Simulation summary

TASK predicts that an O vacancy near the interface of SiO₂ on Si₀.₂₅Ge₀.₇₅(001) at its own lattice constant (within non-crystalline SiO₂, 0.0 Å from interface no. 1) (remark: one site in one model; shallow levels aren't counted) has a sole stable charge state within the Si₀.₂₅Ge₀.₇₅ band gap of 0.00 e.